Compound & Functional & Remark & Adatom migration barrier for hopping in the most favourable direction [eV] \\
\hline
Co/Pt(111) (single Co adatom, 0.25 ML S) & r2SCAN+rVV10 & not checked against measurements; the added element's arrangement is assumed & 0.370 \\